First-principles data

r²SCAN-D4//ωB97X-D3(BJ) gives the gas-phase dissociation AlH2(OSiMe3) → AlH2 + OSiMe3 (remark: not checked against measurements) a bond dissociation energy (BDE) at 0 K of 5.51 eV.
r²SCAN-D4//ωB97X-D3(BJ) gives the dissociation of ClO₂F into ClOF and O in the gas phase (remark: not checked against measurements) a bond dissociation energy (BDE) at 0 K of 3.37 eV.
PBE0-D3(BJ)//ωB97X-D3(BJ) predicts that the gas-phase dissociation GeMe3(tBu) → GeMe3 + tBu (remark: not checked against measurements) has a bond dissociation energy (BDE) at 0 K of 2.89 eV.
CCSD(T)//ωB97X-D3(BJ) gives the gas-phase dissociation SbCl2(NMe2) → SbCl2 + NMe2 (remark: not checked against measurements) a bond dissociation energy (BDE) at 0 K of 2.48 eV.
ωB97M-V//ωB97X-D3(BJ) gives the dissociation of CuHF into CuH and F in the gas phase (remark: not checked against measurements) a bond dissociation energy (BDE) at 0 K of 3.34 eV.
CCSD(T)//ωB97X-D3(BJ) predicts that the W(NH₂) + NH₂ dissociation channel of the isolated W(NH₂)₂ molecule (remark: not checked against measurements; a ground state's spin is unsure) has a bond dissociation energy (BDE) at 0 K of 3.89 eV.
PBE0-D3(BJ)//ωB97X-D3(BJ) gives the gas-phase dissociation GaMe2(OPh) → GaMe2 + OPh (remark: not checked against measurements) a bond dissociation energy (BDE) at 0 K of 3.34 eV.
ωB97M-V//ωB97X-D3(BJ) predicts that the gas-phase dissociation ZrCl3(SMe) → ZrCl3 + SMe (remark: not checked against measurements) has a bond dissociation energy (BDE) at 0 K of 3.51 eV.
r²SCAN-D4//ωB97X-D3(BJ) gives the gas-phase dissociation IrCp(CO)(NCMe) → Ir(CO)(NCMe) + Cp (NCMe: acetonitrile) (remark: not checked against measurements) a bond dissociation energy (BDE) at 0 K of 3.05 eV.
r²SCAN-D4//ωB97X-D3(BJ) gives the gas-phase dissociation CHF2I → CHF2 + I (remark: not checked against measurements) a bond dissociation energy (BDE) at 0 K of 2.15 eV.
PBE0-D3(BJ)//ωB97X-D3(BJ) predicts that the gas-phase dissociation AlHMe → AlMe + H (remark: not checked against measurements) has a bond dissociation energy (BDE) at 0 K of 2.01 eV.
r²SCAN-D4//ωB97X-D3(BJ) gives the dissociation of ClO₃F into ClO₃ and F in the gas phase (remark: not checked against measurements) a bond dissociation energy (BDE) at 0 K of 2.70 eV.
CCSD(T)//ωB97X-D3(BJ) predicts that the dissociation of BF(NH₂) into B(NH₂) and F in the gas phase (remark: not checked against measurements) has a bond dissociation energy (BDE) at 0 K of 5.47 eV.
ωB97M-V//ωB97X-D3(BJ) predicts that the gas-phase dissociation H3PO4 → PO(OH)2 + OH (parent molecule: phosphoric acid) (remark: not checked against measurements) has a bond dissociation energy (BDE) at 0 K of 5.18 eV.
ωB97M-V//ωB97X-D3(BJ) predicts that the gas-phase dissociation LaCl2I → LaCl2 + I (remark: not checked against measurements; includes a large, rough spin-orbit shift) has a bond dissociation energy (BDE) at 0 K of 3.86 eV.
B2GP-PLYP-D3(BJ)//ωB97X-D3(BJ) predicts that the dissociation of SnF₂I into SnF₂ and I in the gas phase (remark: not checked against measurements) has a bond dissociation energy (BDE) at 0 K of 0.52 eV.
PBE0-D3(BJ)//ωB97X-D3(BJ) predicts that the dissociation of TiOCl into TiO and Cl in the gas phase (remark: not checked against measurements) has a bond dissociation energy (BDE) at 0 K of 4.52 eV.
r²SCAN-D4//ωB97X-D3(BJ) gives the gas-phase dissociation Ta(NMe2)5 → Ta(NMe2)4 + NMe2 (remark: not checked against measurements) a bond dissociation energy (BDE) at 0 K of 2.80 eV.
PBE0-D3(BJ)//ωB97X-D3(BJ) gives the dissociation of MoO₂ClBr into MoOClBr and O in the gas phase (remark: not checked against measurements) a bond dissociation energy (BDE) at 0 K of 5.84 eV.
ωB97M-V//ωB97X-D3(BJ) predicts that the gas-phase dissociation i-C3F7CN → (CF3)2CCN + F (parent molecule: heptafluoroisobutyronitrile) (remark: not checked against measurements) has a bond dissociation energy (BDE) at 0 K of 4.16 eV.
r²SCAN-D4//ωB97X-D3(BJ) predicts that the gas-phase dissociation Si(NH2)(OMe)2 → Si(NH2)(OMe) + OCH3 (remark: not checked against measurements) has a bond dissociation energy (BDE) at 0 K of 2.84 eV.
r²SCAN-D4//ωB97X-D3(BJ) predicts that loss of the allyl radical from gaseous Ni(C3H5) (remark: not checked against measurements; an electronic state is unsure) has a bond dissociation energy (BDE) at 0 K of 2.06 eV.
r²SCAN-D4//ωB97X-D3(BJ) gives the dissociation of AuI₂ into AuI and I in the gas phase (remark: not checked against measurements) a bond dissociation energy (BDE) at 0 K of 2.33 eV.
CCSD(T)//ωB97X-D3(BJ) predicts that the gas-phase dissociation MgBr2 → MgBr + Br (remark: not checked against measurements) has a bond dissociation energy (BDE) at 0 K of 4.10 eV.